Computed values

Task: estimate the r2SCAN+rVV10 result for orthorhombic CrZr$_{2}$TaC$_{4}$ (Cmmm, #65).
Answer: D(E) averaged from about 0.4 eV below to about 0.4 eV above E$_{F}$ 0.206 states/eV per atom, spin polarization near the Fermi level 23.24 % and maximum atom-resolved spin moment 2.459 μB

Task: estimate the DFT (PBEsol) result for the (100) surface of MnCu4S5 (I-4) (12.1 Å film).
Answer: mean nearest-neighbour distance 2.153 Å, slab thickness between the outermost nuclei 10.87 Å and minimum interatomic distance 2.047 Å

Q: What does hybrid DFT (HSE06) give for tetragonal InAl$_{2}$P$_{2}$Sb (I$\bar{4}$m2, #119)?
A: The computed E$_{g}$^dir is 1.634 eV.

Task: estimate the BEEF-vdW result for a neutral Pt-on-La antisite in La2Pt3NiSi4 (P-4m2) (30-atom cell).
Answer: D(E) averaged from about 0.4 eV below to about 0.4 eV above E$_{F}$ 0.506 states/eV per atom